crystal & symmetry & method & ab-plane electron-phonon resistivity at 300 K [μΩ-cm] & phonon-limited resistivity along the c axis at 300 K [μΩ-cm] & electron-phonon mass enhancement parameter λ & electron mean free path at 300 K [nm] & expt. \\
\hline
gamma-MoC & P-6m2 & DFT-PBEsol & 7.250 & 8.526 & 0.174 & 23.27 & MoC (hexagonal): resistivity = 50 μΩ cm; MoC (phase not stated): resistivity = 49 μΩ cm (293 K), electron–phonon coupling constant = 0.67 \\